r2SCAN+rVV10 run on OH-terminated α-cristobalite SiO2(101) with 4.9 single Si-OH groups per nm², band of the C-H stretch of CH3 bonded to N (the higher in wavenumber of 2 such; 4 modes per cell) at the reacting site after the step O-SiMe3* + Sn(NMe2)4 → O-Sn(NMe2)3* + SiMe3(NMe2) (earlier: SiMe3(NMe2) binds at O-H and loses NMe2 as HNMe2), cell area 1.6 nm² (remark: such values missed their lab check in r2SCAN+rVV10; the product may have lower forms) finished: lowest harmonic frequency in the band = 2994 cm^-1, highest harmonic frequency in the band = 3060 cm^-1
r2SCAN ΔSCF on r2SCAN+rVV10 geometries run on clean monoclinic HfO2(-111) surface, C atom (bonded to N and 3 C; one of 2 alike) of intact adsorbed SiH2(NHtBu)2, θ = 0.76 nm⁻² (remark: not checked against measurements; at best metastable, as a reacted form is lower) finished: core-level C 1s binding-energy shift (relative to C bonded to N and 3 C in gaseous SiH2(NHtBu)2) = -0.21 eV, initial-state part of the C 1s shift (relative to C bonded to N and 3 C in gaseous SiH2(NHtBu)2) = 0.84 eV, final-state (screening) part of the C 1s shift (relative to C bonded to N and 3 C in gaseous SiH2(NHtBu)2) = -1.05 eV